Task: estimate the a study of an altermagnet's splitting in HSE06 (with r2SCAN's k-mesh correction) result for MgMnSe2 (P2221) (remark: from a coarse k-mesh).
Answer: mean AM spin splitting at the HSE06 level 0.091 eV

Task: estimate the r²SCAN result for alpha-LiAlSiO4 (R3).
Answer: r2SCAN high-frequency relative permittivity 2.48